First-principles data

- NaGaGeO4 (I-4), interstitial H: derived from HSE06, and from the study of a defect (r2SCAN, against HSE06's band edges, with one trapped carrier's self-interaction removed), and from the study of a defect (r2SCAN, against HSE06's band edges) formation energy of H⁺ at hydrogen's donor level 1.68 eV
- monoclinic TiSi5O12 (#5), hydrogen in an interstitial position: derived from HSE06, and from the study of a defect (r2SCAN, against HSE06's band edges) formation energy of H⁺ at hydrogen's donor level 2.19 eV
- trigonal BaSb2O6 (#162), hydrogen in an interstitial position: derived from HSE06, and from the study of a defect (r2SCAN, against HSE06's band edges, with one trapped carrier's self-interaction removed), and from the study of a defect (r2SCAN, against HSE06's band edges) formation energy of H⁺ at hydrogen's donor level 1.52 eV
- alpha-LaB3O6, hydrogen in an interstitial position: derived from HSE06, and from the study of a defect (r2SCAN, against HSE06's band edges) formation energy of H⁺ at hydrogen's donor level 1.80 eV
- alpha-Ga2O3 (#167), hydrogen in an interstitial position: derived from HSE06, and from a hydrogen-like model (on r2SCAN's band mass), and from the study of a defect (r2SCAN, against HSE06's band edges) formation energy of H⁺ at hydrogen's donor level 2.86 eV
- hexagonal InAlO3 (#194), hydrogen in an interstitial position: derived from HSE06, and from the study of a defect (r2SCAN, against HSE06's band edges) formation energy of H⁺ at hydrogen's donor level 2.28 eV
- monoclinic NaGa3O5 (#12), hydrogen in an interstitial position: derived from HSE06, and from the study of a defect (r2SCAN, against HSE06's band edges) formation energy of H⁺ at hydrogen's donor level 2.16 eV
- tetragonal Sr3SiO5 (#130), hydrogen in an interstitial position: derived from HSE06, and from the study of a defect (r2SCAN, against HSE06's band edges) formation energy of H⁺ at hydrogen's donor level 2.01 eV